{"formula": "zinc blende Si₀.₅Ge₀.₅", "case": "(1 1 0) slab, 3.9 Å thick hydrogen-passivated film", "xc": "HSE06@PBE", "electron affinity (EA) [eV]": 2.50}
{"formula": "orthorhombic ordered Ge₀.₂₅Si₀.₇₅", "sg": "Cmcm, no. 63", "case": "(0 0 1) slab, 5.9 Å thick hydrogen-passivated film", "xc": "DFT (PBE)", "electron affinity (EA) [eV]": 3.30}
{"formula": "SnGeSSe", "case": "sheet", "xc": "DFT (PBEsol)", "remark": "doubtful", "electron affinity (EA) [eV]": 3.43}
{"formula": "orthorhombic Si₂N₂O", "sg": "Cmc2₁, no. 36", "case": "(0 1 0) slab, 5.5 Å slab", "xc": "DFT (PBEsol)", "electron affinity (EA) [eV]": 3.21}
{"formula": "rock salt PbS", "case": "(0 0 1) slab, 8.8 Å slab", "xc": "DFT (PBE)", "electron affinity (EA) [eV]": 3.25, "measured": "PbS (Fm-3m): electron affinity 4.6 eV (300 K)"}
{"formula": "SnSiO4", "sg": "P-421m", "case": "(100) surface, 6.7 Å film", "xc": "PBEsol+D3(BJ)", "electron affinity (EA) [eV]": 5.78}
{"formula": "MgCdI4", "case": "sheet", "xc": "DFT (PBEsol)", "electron affinity (EA) [eV]": 4.00}
{"formula": "orthorhombic CsHClF", "sg": "Ima2, no. 46", "case": "(0 1 0) slab, 6.9 Å slab", "xc": "hybrid DFT (HSE06)", "electron affinity (EA) [eV]": 1.34}
{"formula": "orthorhombic ZrNBr", "sg": "Pmmn, no. 59", "case": "sheet, layer count 3", "xc": "PBE+D3(BJ)", "electron affinity (EA) [eV]": 4.57}
{"formula": "antifluorite Li₂S", "sg": "Fm3̄m, no. 225", "case": "(1 1 1) slab, 9.9 Å slab", "xc": "revPBE+D3(BJ)", "electron affinity (EA) [eV]": 0.89}
{"formula": "As₂Se₃", "case": "sheet", "xc": "DFT-LDA", "remark": "doubtful: it relaxed to a cell whose proportions differ from the given one's by over 8%", "electron affinity (EA) [eV]": 3.80}
{"formula": "hexagonal PbTe", "sg": "P6₃/mmc, no. 194", "case": "(0 1 0) slab, 7.7 Å slab", "xc": "DFT (r2SCAN)", "electron affinity (EA) [eV]": 4.01, "measured": "PbTe (phase not stated): electron affinity 4.6 eV (77 K)"}